DFT results

formula; space group; case; measured; method; remark; result
AgHg2BSe4; #121; -; -; r²SCAN+rVV10; -; "mass density 7.30 g cm⁻³; energy relative to competing phases 40 meV per atom; cohesive energy per atom 2.89 eV per atom"
TiV2O4; #12; -; -; r²SCAN+rVV10; -; "mass density 4.98 g cm⁻³; energy relative to competing phases 42 meV per atom; cohesive energy per atom 6.53 eV per atom"
cubic double perovskite BYNO; -; neutral O vacancy (VO); -; r²SCAN; -; net magnetic moment of the vacancy supercell relative to the pristine supercell 0.00 μB
Mg5CdO6; #12; -; -; r²SCAN; -; "mass density 4.56 g cm⁻³; energy relative to competing phases 55 meV per atom; cohesive energy per atom 4.85 eV per atom"
CaMo5O8; #14; -; -; HSE; -; calculated band gap Eg 0.75 eV
Cs4RuO4; C2/m; -; -; r²SCAN; -; "mass density 5.22 g cm⁻³; energy relative to competing phases -10 meV per atom; cohesive energy per atom 3.62 eV per atom"
Ti3H2 (1 1 0); #71; -; -; r²SCAN; -; work function 4.26 eV
Bi3AlS6; #11; -; -; r²SCAN+rVV10; -; "mass density 5.54 g cm⁻³; energy relative to competing phases 66 meV per atom; cohesive energy per atom 3.57 eV per atom"
CuFeO3; #148; -; -; r²SCAN+U; -; "mass density 5.70 g cm⁻³; energy relative to competing phases 32 meV per atom"
ScInIrO6; #150; neutral O vacancy (VO), O-rich growth conditions; -; r²SCAN; -; E_form 2.84 eV
gallium arsenide (1 1 0); -; -; ionisation energy 5.4 eV (single crystal, (110) face, cleaved surface, photoelectric yield spectra), electron affinity 4.07 eV (single crystal, (110) face, photoelectric threshold minus gap); G0W0@r²SCAN, with the vacuum from r²SCAN; -; "G₀W₀ ionisation potential (IP) 5.71 eV; electron affinity from one-shot GW 4.28 eV"
C-type lutetium oxide; -; -; band gap 5.8 eV (cubic); DD-RSH-CAM with spin-orbit coupling; -; calculated band gap Eg 6.79 eV
Hg3Cd8HfSe12; #1; -; -; r²SCAN+rVV10; -; volume per atom 28.6 Å³ per atom
CaZnO2; #62; neutral Zn vacancy (VZn), Zn-rich growth conditions; -; r²SCAN+rVV10; -; E_form 4.86 eV
SrV2O5; Pmmn; (021) surface; -; band alignment (HSE06, as a correction to r²SCAN+rVV10); about 1.3 eV more on a face of like energy; HSE06 conduction band offset relative to GaAs for the most stable surface 0.48 eV
ScAlTe3; Cmc21; -; -; an optimally tuned hybrid with spin-orbit coupling; -; calculated band gap Eg 1.37 eV
Nb48InSi15; #1; -; -; r²SCAN; -; "elastic shear modulus 74 GPa; tensile modulus 197 GPa"
Er3CuGeS7; #173; -; -; r²SCAN+rVV10, for its lowest face; 4f levels left out; "γs 0.85 J/m2; surface ionization energy 5.88 eV"
As2Te2Se; #166; S interstitial (S(i)); -; the study of a defect (r²SCAN+rVV10, against HSE06's band edges); -; "E_form (mid-gap Fermi level, growth conditions favoring the defect) 1.67 eV; midgap interstitial formation energy E_form relative to the elemental phase 1.37 eV"
Zn3In2Se6; P3m1; -; -; HSE; -; calculated band gap Eg 0.40 eV
CuAu6In2 (3 0 1); #136; -; -; BEEF-vdW, on RPBE's structures; -; OH adsorption energy (BEEF-vdW) 0.21 eV
Mn3Al5; #123; -; -; r²SCAN; -; net magnetic moment μ 0.00 μB per atom
W5Mo4; #139; -; -; r²SCAN; -; "elastic shear modulus 146 GPa; tensile modulus 377 GPa"
HfGe2Te4; R-3m; -; -; r²SCAN+rVV10; -; net magnetic moment μ 0.00 μB per atom